Calculated properties

* the gas-phase protolysis SiBr2I2 + HI → SiBrI3 + HBr: ωB97M-V//ωB97X-D3(BJ) enthalpy of reaction at 298 K 11.4 kJ/mol, reaction free energy ΔG at 100 °C and 1 bar 13.3 kJ/mol, reaction free energy ΔG at 200 °C and 1 bar 14.1 kJ/mol, reaction free energy ΔG at 300 °C and 1 bar 14.8 kJ/mol, reaction free energy ΔG at 400 °C and 1 bar 15.6 kJ/mol
* bare TiN(100) surface, ordered monolayer of the sulfonic acid C6H6O3S (R-SO3H → RSO3* + ½ H2, R = phenyl), 3.74 molecules per square nanometre, with 1 in the computational cell: rev-vdW-DF2 (remark: not checked against measurements) average reaction energy per adsorbate (uncoated surface and gas as reference, negative = favourable) -2.82 eV, ΔE_rxn per unit area (vs uncoated surface + gas, negative if exothermic) -10.5 eV/nm², work function Φ of the uncoated substrate 3.20 eV
* amorphous InGaO_x (In/Ga = 3/1), O atom (bonded to 3 In and 1 Ga; 3.93 Å from the defect) at interstitial H (charge +1; as a hydroxyl; nearest metals Ga at 2.5 Å, In at 2.5 Å, In at 2.6 Å, In at 2.6 Å and In at 3.1 Å): r2SCAN (remark: not checked against measurements; a learned potential made the glass; without the cell's charged background, about 0.2 eV higher per unit of positive charge; with the core hole its sign may differ) initial-state oxygen 1s core-electron binding energy minus its mean value in the film without defects 0.13 eV, initial-state contribution to the O 1s binding energy shift, referenced to the same atom with no defect present 0.05 eV
* adsorbate-free Mo(110), band of the C-C stretch of CH bonded to two C and Ru (mixed with the bend of CH bonded to two C and Ru; the higher in wavenumber of 2 such; 2 modes per cell) at the reacting site after the step RuCp2 → Ru(C5H5)* + C5H5*, 1.1 nm² per periodic cell: r²SCAN+rVV10 (remark: such values missed their lab check in r2SCAN+rVV10; the product may have lower forms) mean harmonic wavenumber weighted by IR intensity 1370 cm-1, harmonic band position after H → D exchange 1337 cm-1
* the gas-phase ligand exchange TiH3I + BH3 → TiH4 + BH2I: r²SCAN-D4//ωB97X-D3(BJ) (remark: not checked against measurements) enthalpy of reaction at 298 K 128.5 kJ/mol
* held-flat layered hexagonal Al0.67Sc0.33N with As on the anion site at 8.33% occupancy, σ = 0, single SQS configuration, Al32Sc16N44As4: r2SCAN (remark: not checked against measurements) ΔE vs. wurtzite (B4) 217.3 meV per formula unit
* polar orthorhombic HfO2 (space group Pca21, no. 29), nitrogen atom occupying an oxygen lattice site, 3-coordinate O site, mean O–Hf bond length 2.10 Å, spin-only moments 0 μB (charge +3) and 1 μB (charge +2): HISS (remark: it has rearranged away from the named sites; a lower electronic state was found; such values missed their lab check) Franck–Condon relaxation energy in charge state +3 after a vertical transition from charge state +2 2.69 eV, Franck–Condon relaxation energy in charge state +2 after a vertical transition from charge state +3 4.23 eV
* O interstitial near the amorphous Al2O3/amorphous InGaZn4O7 interface, host a-Al2O3, depth from interface 1: 0.1 Å, bonded neighbors: 2 O at q = +2, 2 Al and 3 Zn at q = -2: r2SCAN (remark: one site in one model; a metastable level in HSE06; the glass itself may hold the carrier; not converged with the cell's size; its depth differs with its charge; the same calculation in HSE06 missed its lab check) E(+2/+1) − EV, with EV of amorphous InGaZn4O7 0.47 eV
* Cu + GeH3Cl product channel of the gas-phase CuCl + GeH3 reaction: PW6B95-D3(BJ)//ωB97X-D3(BJ) (remark: the same calculation in ωB97M-V missed its lab check on transition metals' reaction enthalpies) enthalpy of reaction at 298 K -53.5 kJ/mol
* O on Se's site beside O on Se's site in the same plane in free-standing monolayer 2H-MoSe2: r²SCAN+rVV10 (remark: a lower bound, as the guest's own compounds aren't counted; not checked against measurements) formation energy at q = 0 under molybdenum-rich conditions with O2 gas as the oxygen source -5.07 eV, formation energy at q = 0 under selenium-rich conditions with O2 gas as the oxygen source -3.03 eV
* polar orthorhombic (Pca21) ZrO2 with Eu on 12.5% of the cation sites and compensating vacancies on 3.12% of the O sites, σ = 0, single SQS configuration, Zr28Eu4O62: PBEsol (remark: not checked against measurements; a more distorted form of the stress-free polar phase is lower) mean high-frequency relative permittivity 5.32
* monoclinic ZrO2 (space group P21/c), Al on Zr's site next to C on O's site, charge 0, spin 1/2, on the O site with 3 Zr at a mean 2.09 Å, about C1 symmetry, nucleus: Al with 3 O at 1.78 to 1.89 Å and 1 C at 1.95 Å, part of the defect, 1.95 Å from the atom with the most spin: DD-PBE0 on HSE06 geometries (remark: this charge is never the stable one; the isotropic part lacks core polarization) a_iso(²⁷Al) -32.6 MHz, axial part b of the aluminum-27 hyperfine interaction (A∥ = A_iso + 2b) 1.86 MHz
* amorphous In-Ga-Zn oxide (In:Ga:Zn = 1:4:1), O atom (bonded to 1 Ga and 2 Zn at 1.90 to 1.98 Å), defect-free, quenched sample 3: LAK on r²SCAN geometries (remark: such values missed their lab check; a learned potential made the glass) ¹⁷O quadrupolar coupling constant C_Q 3.54 MHz
* Ta-for-Ru substitution in amorphous Ru46W28N26, site-averaged: r2SCAN (remark: not checked against measurements; a learned potential made the glass; only 2 sites gave a value) substitutional defect formation energy (bulk Ta and bulk Ru reservoirs) -1.44 eV
* Mg-substituted polar orthorhombic HfO2 with Mg on 3.12% of cation sites, having compensating vacancies on 1.56% and uncompensated vacancies on 3.12% of its O sites, stress-free, one Hf31MgO61 SQS, monodomain, 1 = long axis, 3 = polarization direction with fluorite as the nonpolar reference: r2SCAN (remark: not checked against measurements) e33 -1.37 C m⁻², e31 -1.62 C m⁻², e32 -1.34 C m⁻², e15 -0.28 C m⁻², e24 0.57 C m⁻²
* bare Ti(0001), surface Ti atom (bonded to H and 9 Ti, and to N and C of the adsorbate; 0.1 Å above the adsorbate-free surface's top heavy atom) beside reacted SiMe2(NMe2)2 (split into C4H10NSi (on Ti), 2 × H (on Ti) and C2H6N (on Ti)), coverage 0.84 per nm²: PBEsol ΔSCF on r²SCAN+rVV10 geometries (remark: its lab check passed, but had no case like this; other products may be lower) BE(Ti 2p3/2) relative to the Fermi edge with single-line experimental calibration 453.83 eV, ΔBE(Ti 2p3/2) vs. the substrate peak 0.10 eV